Calculated properties

Formula	Symmetry	Functional	Result
thallium(I) hexafluorosilicate	Fm-3m	DFT (r2SCAN)	nearest neighbours (Si–F) 1.70 Å; nearest neighbours (Tl–F) 3.01 Å
BeMgSe₂	I-42d	DFT (r2SCAN)	nearest neighbours (Be–Se) 2.26 Å; nearest neighbours (Mg–Se) 2.57 Å
OsOCl2	Immm	r2SCAN+rVV10	nearest neighbours (Os–O) 1.85 Å; nearest neighbours (Os–Cl) 2.39 Å
potassium fluoroselenite	P2₁/m	DFT (r2SCAN)	nearest neighbours (Se–O) 1.64 Å; nearest neighbours (Se–F) 1.90 Å; nearest neighbours (K–O) 2.82 Å
manganese(II) hexafluorotitanate	Fm-3m	r2SCAN+U	nearest neighbours (Ti–F) 1.87 Å; nearest neighbours (Mn–F) 2.10 Å
PtCdCl₆	P-31c	r2SCAN+rVV10	nearest neighbours (Pt–Cl) 2.33 Å; nearest neighbours (Cd–Cl) 2.62 Å
aluminium oxyfluoride	Pnma	DFT (r2SCAN)	nearest neighbours (Al–O) 1.74 Å; nearest neighbours (Al–F) 1.79 Å
AlInBa₂O₅	P6₃/mmc	DFT (r2SCAN)	nearest neighbours (Al–O) 1.72 Å; nearest neighbours (In–O) 2.14 Å; nearest neighbours (Ba–O) 2.69 Å
YScO₄	Cm	DFT (r2SCAN)	nearest neighbours (O–O) 1.46 Å; nearest neighbours (Sc–O) 2.12 Å; nearest neighbours (Y–O) 2.21 Å
CaCrP₂O₈	C2/m	r2SCAN+U	nearest neighbours (P–O) 1.50 Å; nearest neighbours (Cr–O) 1.83 Å; nearest neighbours (Ca–O) 2.37 Å
Tl3AsO4	P63	DFT (r2SCAN)	nearest neighbours (As–O) 1.69 Å; nearest neighbours (Tl–O) 2.52 Å
HgAg₂GeSe₂S₂	C2	r2SCAN+rVV10	nearest neighbours (Ge–S) 2.22 Å; nearest neighbours (Ge–Se) 2.39 Å; nearest neighbours (Ag–S) 2.47 Å; nearest neighbours (Hg–Se) 2.62 Å